Crystal  Space group  Case  Functional  Remark  Result
Fe2KAs2  I4/mmm  (101) surface plane, 3.6 Å film  DFT (PBE)  -  near-Fermi-level density of states (DOS, window half-width ≈ 0.2 eV) 0.663 states/eV per atom; spin polarisation near the Fermi level -74.47 %; maximum atom-resolved spin moment 2.094 Bohr magnetons
Co3Fe2  C2/m  -  DFT (PBEsol)  -  near-Fermi-level density of states (DOS, window half-width ≈ 0.2 eV) 1.022 states/eV per atom; spin polarisation near the Fermi level -42.10 %; maximum atom-resolved spin moment 2.446 Bohr magnetons
antifluorite Be2B  Fm-3m  (111) surface, 7.9 Å film  r2SCAN+D3(BJ)  -  near-Fermi-level density of states (DOS, window half-width ≈ 0.2 eV) 0.153 states/eV per atom
ZrTiSi2  Pmn21  (100) surface, 3.7 Å film  DFT-LDA  -  near-Fermi-level density of states (DOS, window half-width ≈ 0.2 eV) 0.733 states/eV per atom
fcc gold  -  (110) surface plane, 22.9 Å film  r2SCAN meta-GGA  -  near-Fermi-level density of states (DOS, window half-width ≈ 0.2 eV) 0.280 states/eV per atom
HfTaSi2  R-3m  (11-20) surface, 7.3 Å film  DFT (PBE)  -  near-Fermi-level density of states (DOS, window half-width ≈ 0.2 eV) 0.518 states/eV per atom
Al2Pd  Fm-3m  -  DFT (PBE)  -  near-Fermi-level density of states (DOS, window half-width ≈ 0.2 eV) 0.390 states/eV per atom; average Fermi velocity 10.52 10⁵ m/s
L12 FePd3  -  (111) surface plane, 6.6 Å film  DFT (PBEsol)  -  near-Fermi-level density of states (DOS, window half-width ≈ 0.2 eV) 0.943 states/eV per atom; spin polarisation near the Fermi level -48.09 %; maximum atom-resolved spin moment 3.275 Bohr magnetons
PtTi  -  slab model of the (100) surface, about 9 Å thick, with Pd for the outermost Pt  DFT (PBEsol)  -  near-Fermi-level density of states (DOS, window half-width ≈ 0.2 eV) 1.258 states/eV per atom
AlIr  -  slab model of the (110) surface, about 11 Å thick  rev-vdW-DF2  -  near-Fermi-level density of states (DOS, window half-width ≈ 0.2 eV) 0.327 states/eV per atom
niobium carbide (NbC)  F-43m  (110) surface plane, 10.2 Å film  DFT-LDA  -  near-Fermi-level density of states (DOS, window half-width ≈ 0.2 eV) 0.498 states/eV per atom
SnGe  -  slab model of the (100) surface, about 11 Å thick, with Ta for the outermost Sn  DFT (PBEsol)  -  near-Fermi-level density of states (DOS, window half-width ≈ 0.2 eV) 0.485 states/eV per atom
Ta3CN2  Amm2  (010) surface plane, 18.5 Å film  DFT (PBEsol)  -  near-Fermi-level density of states (DOS, window half-width ≈ 0.2 eV) 0.352 states/eV per atom
CoMnAs  Pmm2  -  DFT-LDA  -  near-Fermi-level density of states (DOS, window half-width ≈ 0.2 eV) 0.704 states/eV per atom; spin polarisation near the Fermi level -41.75 %; maximum atom-resolved spin moment 2.693 Bohr magnetons
GaInNAs  P3m1  -  revPBE+D3(BJ)  -  near-Fermi-level density of states (DOS, window half-width ≈ 0.2 eV) 0.296 states/eV per atom
W2Ta  Fmmm  (001) surface plane, 13.5 Å film  DFT (PBE)  -  near-Fermi-level density of states (DOS, window half-width ≈ 0.2 eV) 0.604 states/eV per atom
Sn2TiSe6  C2/m  -  r2SCAN meta-GGA  -  near-Fermi-level density of states (DOS, window half-width ≈ 0.2 eV) 0.179 states/eV per atom
GeSi2C2Sn  P3m1  (11-20) surface plane, 5.2 Å film  r2SCAN meta-GGA  -  near-Fermi-level density of states (DOS, window half-width ≈ 0.2 eV) 0.295 states/eV per atom
TiNiGeSi  Pmn21  (100) surface, 7.6 Å film  DFT (PBEsol)  -  near-Fermi-level density of states (DOS, window half-width ≈ 0.2 eV) 0.491 states/eV per atom
Pt2CuZn  Fm-3m  -  DFT (PBE)  -  near-Fermi-level density of states (DOS, window half-width ≈ 0.2 eV) 0.167 states/eV per atom; average Fermi velocity 9.969 10⁵ m/s
cobalt monosilicide (CoSi)  -  slab model of the (110) surface, about 10 Å thick  DFT-LDA  -  near-Fermi-level density of states (DOS, window half-width ≈ 0.2 eV) 0.790 states/eV per atom; spin polarisation near the Fermi level -3.17 %; maximum atom-resolved spin moment 0.351 Bohr magnetons
Ni2PdFe  I4/mmm  (100) surface plane, 5.4 Å film  DFT (PBEsol)  -  near-Fermi-level density of states (DOS, window half-width ≈ 0.2 eV) 1.132 states/eV per atom; spin polarisation near the Fermi level -71.97 %; maximum atom-resolved spin moment 3.099 Bohr magnetons
MoWAl  I4mm  (100) surface plane, 8.1 Å film  r2SCAN meta-GGA  -  near-Fermi-level density of states (DOS, window half-width ≈ 0.2 eV) 0.740 states/eV per atom
WTa  Cmme  (110) surface plane, 9.2 Å film  r2SCAN meta-GGA  -  near-Fermi-level density of states (DOS, window half-width ≈ 0.2 eV) 0.950 states/eV per atom
NbTa5  P2/m  (100) surface plane, 11.4 Å film  DFT (PBE)  -  near-Fermi-level density of states (DOS, window half-width ≈ 0.2 eV) 1.102 states/eV per atom
AlGa  Aem2  (100) surface plane, 13.7 Å film  DFT-LDA  doubtful  near-Fermi-level density of states (DOS, window half-width ≈ 0.2 eV) 0.232 states/eV per atom
Al2PAs  R-3m  (11-20) surface plane, 16.4 Å film  RPBE  -  near-Fermi-level density of states (DOS, window half-width ≈ 0.2 eV) 0.356 states/eV per atom
germanium dioxide (GeO2)  -  slab model of the (001) surface, about 9 Å thick, with S for the outermost O  rev-vdW-DF2  -  near-Fermi-level density of states (DOS, window half-width ≈ 0.2 eV) 0.082 states/eV per atom
TiHfN  Cmmm  (100) surface plane, 10.4 Å film  DFT (PBE)  -  near-Fermi-level density of states (DOS, window half-width ≈ 0.2 eV) 0.650 states/eV per atom
Hf2ScC3  P-3m1  (10-10) surface plane, 11.3 Å film  DFT (PBEsol)  -  near-Fermi-level density of states (DOS, window half-width ≈ 0.2 eV) 0.371 states/eV per atom
Sc3RuC4  Immm  (100) surface, 4.9 Å film  r2SCAN meta-GGA  -  near-Fermi-level density of states (DOS, window half-width ≈ 0.2 eV) 0.686 states/eV per atom
Cr7W6  R-3m  (10-11) surface plane, 4.1 Å film  DFT (PBE)  doubtful  near-Fermi-level density of states (DOS, window half-width ≈ 0.2 eV) 1.382 states/eV per atom